Simulation summary

monoclinic Ga2SSeTe [Cm, monoclinic] | SevenNet-l3i5 (machine-learned potential) | shear modulus (VRH average) 13.50 GPa | Hill-averaged Young's modulus 34.19 GPa | Poisson's ratio (Hill) 0.267 | isotropic aggregate VP 3.070 km/s | isotropic aggregate VS 1.732 km/s | θD from elastic constants 189.1 K
triclinic Sb2S7 [P-1, triclinic], (001) plane strained biaxially by -3% | HSE06+D3(BJ) | calculated smallest direct gap 1.860 eV
orthorhombic Zn5MgO6 [C222, orthorhombic], (010) plane strained biaxially by -1.6% | vdW-DF-cx | me* 0.20 mₑ
tetragonal Ga3LiAs2Se2 [P-4m2, tetragonal] | DFT (r2SCAN) | me* 0.11 mₑ